DFT results

According to r²SCAN molecular dynamics, one impact of a neutral 25 eV Ar atom on amorphous SiO2 with 4.1 nm⁻² Si-CH3 (θ_i = 0°, impact parameters 0.98 Å to H (1.2 Å above the top) and 1.54 Å to H (1.4 Å above the top), T = 0 K, depth zero at the host's topmost atom and positive inward) (remark: one trajectory, not a mean; a learned potential made the glass) has a nearest-neighbor distance of the projectile at t = 45.2 fs of 1.90 Å, a nearest-neighbor distance of the projectile at t = 47.5 fs of 1.87 Å, a nearest-neighbor distance of the projectile at t = 124 fs of 3.09 Å, a nearest-neighbor distance of the projectile at t = 255.5 fs of 2.98 Å, a nearest-neighbor distance of the projectile at t = 389.3 fs of 2.21 Å and a nearest-neighbor distance of the projectile at t = 567.9 fs of 3.22 Å.